KCu4AsS4 [P21], interstitial H / HSE / transition level above valence band (+1/-1) 1.03 eV / transition level below conduction band (+1/-1) 1.22 eV
C₁₀H₁₂CdN₄O₄ [P1̄], fluorine-for-oxygen substitution, site 2i at 0.13 0.29 0.89, in equilibrium with the phases into which the crystal would decompose / r²SCAN+rVV10 with HSE06 band edges / formation energy with Fermi level at valence band top (charge +1) -0.04 eV / formation energy with Fermi level at valence band top (charge 0) 3.05 eV / formation energy with Fermi level at valence band top (charge -1) 6.23 eV